DFT results

Formula; System; Method; Remark; Initial-state O 1s core-level shift (CLS) from the mean O binding energy in the defect-free film [eV]; Initial-state O 1s core-level shift (CLS) from the same atom's binding energy in the pristine structure [eV]
non-crystalline InGaZnO4 formed by cooling at 270 kelvin per picosecond; "O atom (bonded to 2 Ga and 1 Zn; 3.58 Å from the defect) at an O vacancy (charge +2; the missing O was bonded to 3 In and 1 Ga; nearest metals In at 2.0 Å, In at 2.2 Å, Ga at 2.8 Å, In at 2.8 Å and In at 3.5 Å)"; DFT (r2SCAN); "not checked against measurements; a learned potential made the glass; the structure isn't a minimum in HSE06; includes a lasting rearrangement of the glass; without the cell's charged background, about 0.2 eV higher per unit of positive charge; with the core hole its sign may differ"; 0.08; -0.50